Computed values

r2SCAN gives orthorhombic CoErGe₂ (space group Cmcm) a product of resistivity and electron mean free path along the least favourable axis of 40.7 ×10⁻¹⁶ Ω m².
r2SCAN predicts that Y2IrSn (space group P4/mmm) has a product of resistivity and electron mean free path along the least favourable axis of 17.6 ×10⁻¹⁶ Ω m².
r2SCAN predicts that tetragonal AlPt₆Nb (space group P4/mmm) has a product of resistivity and electron mean free path along the least favourable axis of 48.2 ×10⁻¹⁶ Ω m².
r2SCAN gives tetragonal MoNbTi (space group I4mm) a product of resistivity and electron mean free path along the least favourable axis of 12.4 ×10⁻¹⁶ Ω m².
r2SCAN predicts that CaMg2Ga6 (space group Immm) has a product of resistivity and electron mean free path along the least favourable axis of 35.7 ×10⁻¹⁶ Ω m².
r2SCAN gives orthorhombic FeCa₂B₁₀ (space group Pbam) a product of resistivity and electron mean free path along the least favourable axis of 416 ×10⁻¹⁶ Ω m².
r2SCAN predicts that orthorhombic Ga₈Pd₂Co₃ (space group Cmmm) has a product of resistivity and electron mean free path along the least favourable axis of 33.5 ×10⁻¹⁶ Ω m² and a degree of spin polarization of the current of -1 %.
r2SCAN predicts that orthorhombic Pd₅Ba₂Ge₄ (space group Cmce) has a product of resistivity and electron mean free path along the least favourable axis of 49.0 ×10⁻¹⁶ Ω m².
r2SCAN predicts that tetragonal cerium nickel borocarbide (CeNi₂B₂C) (space group I4/mmm) has a product of resistivity and electron mean free path along the least favourable axis of 11.7 ×10⁻¹⁶ Ω m² and a degree of spin polarization of the current of -22 %.
r2SCAN gives Sr2Ag3Zn5 (space group Ibam) a product of resistivity and electron mean free path along the least favourable axis of 20.1 ×10⁻¹⁶ Ω m².
r2SCAN gives orthorhombic CuMg₂Ca (space group Cmcm) a product of resistivity and electron mean free path along the least favourable axis of 21.0 ×10⁻¹⁶ Ω m².
r2SCAN gives tetragonal IrCaPN (space group P4/nmm) a product of resistivity and electron mean free path along the least favourable axis of 61.5 ×10⁻¹⁶ Ω m².
r2SCAN gives trigonal Cd₂AgK₃F₉ (space group P3̄m1) a product of resistivity and electron mean free path along the least favourable axis of 428 ×10⁻¹⁶ Ω m² and a degree of spin polarization of the current of -100 %.
r²SCAN+rVV10 predicts that monoclinic TiZr₂Te₄ (space group C2/m) has a product of resistivity and electron mean free path along the least favourable axis of 66.5 ×10⁻¹⁶ Ω m².
r2SCAN gives orthorhombic Ga₁₄InMg (space group Amm2) a product of resistivity and electron mean free path along the least favourable axis of 12.7 ×10⁻¹⁶ Ω m².
r²SCAN+rVV10 gives monoclinic IrMgCl₆ (space group C2) a product of resistivity and electron mean free path along the least favourable axis of 84.8 ×10⁻¹⁶ Ω m² and a degree of spin polarization of the current of -100 %.
r2SCAN predicts that tetragonal SnZnIr₂ (space group I4/mmm) has a product of resistivity and electron mean free path along the least favourable axis of 15.5 ×10⁻¹⁶ Ω m².
r2SCAN gives tetragonal AlIn₈Ca₂ (space group P4/mmm) a product of resistivity and electron mean free path along the least favourable axis of 14.0 ×10⁻¹⁶ Ω m².
r2SCAN gives tetragonal Al₂Ag₄Ca (space group I4/mmm) a product of resistivity and electron mean free path along the least favourable axis of 18.9 ×10⁻¹⁶ Ω m².
r2SCAN gives tetragonal Cu₉PdRh₂ (space group P4/mmm) a product of resistivity and electron mean free path along the least favourable axis of 8.94 ×10⁻¹⁶ Ω m².
r2SCAN predicts that BaPdAl (space group Pbcm) has a product of resistivity and electron mean free path along the least favourable axis of 60.9 ×10⁻¹⁶ Ω m².
r2SCAN predicts that tetragonal PdIrLaP₂ (space group P4/nmm) has a product of resistivity and electron mean free path along the least favourable axis of 45.5 ×10⁻¹⁶ Ω m².
r2SCAN gives CaNi2RhGa4 (space group R-3m) a product of resistivity and electron mean free path along the least favourable axis of 38.5 ×10⁻¹⁶ Ω m².
r2SCAN predicts that tetragonal Co₉Si₄B₂ (space group I4̄2m) has a product of resistivity and electron mean free path along the least favourable axis of 35.9 ×10⁻¹⁶ Ω m² and a degree of spin polarization of the current of 67 %.